Crystal  Symmetry  Method  Mixing energy relative to InGaP₂ and InAlP₂ in the P3m1 structure [meV/atom]
GaAlIn₂P₄  Cm, no. 8  rSCAN  0.629